r2SCAN predicts that ZrMnAu2 [P21/m] has an average volume per atom of 18.1 Å3/atom.
r2SCAN+rVV10 predicts that MoSe4 [Cccm] has an average volume per atom of 23.4 Å3/atom.
r2SCAN predicts that Zr2TiN4 [Pnma, no. 62] has an average volume per atom of 11.3 Å3/atom.
r2SCAN+rVV10 predicts that LaScC2 [I-4, no. 82] has an average volume per atom of 16.8 Å3/atom.
r2SCAN+rVV10 predicts that NbMn2 [I4/mmm, no. 139] (spin polarization neglected) has an average volume per atom of 13.0 Å3/atom.
r2SCAN+U predicts that SrMn3O4 [C2/c, no. 15] has an average volume per atom of 13.9 Å3/atom.
r2SCAN+rVV10 predicts that ScGa2CrSe6 [Pmn21, no. 31] has an average volume per atom of 24.6 Å3/atom.
r2SCAN+U predicts that NiIn2SnO6 [R3, no. 146] has an average volume per atom of 11.9 Å3/atom.
r2SCAN+rVV10 gives Rh2Pd3Bi4 [I4/mmm, no. 139] an average volume per atom of 20.6 Å3/atom.
r2SCAN predicts that Hf3WN6 [Pna21, no. 33] has an average volume per atom of 13.0 Å3/atom.
r2SCAN+rVV10 predicts that SmAlSF4 [C2/m] has an average volume per atom of 13.9 Å3/atom.
r2SCAN+rVV10 gives Y2Zr2O2N2I3F [P-3m1, no. 164] an average volume per atom of 19.6 Å3/atom.